Calculations on a defect pair of a N interstitial and a substitutional B impurity at the Ga site in alpha-gallium mononitride (charge +1, spin 1, about Cs symmetry, nucleus: Ga with 4 N at 1.96 to 2.03 Å, 3.37 Å from the atom with the most spin) with HSE (remark: the isotropic part lacks core polarization) yield an isotropic hyperfine parameter a(⁶⁹Ga) of -11.9 MHz and an axial hyperfine coupling constant b of ⁶⁹Ga (with A∥ = a + 2b) of 0.96 MHz.